According to LDA+SOC, FeCoB2 (Amm2) has a net moment of 0.12 μB/atom.
According to hybrid DFT (HSE06), a (001) surface slab of ZrMnGe (≈14-Å-thick layer with the outermost Zr substituted by Hf, indices in the ordered crystal's lattice basis) has a net moment of 0.91 μB/atom.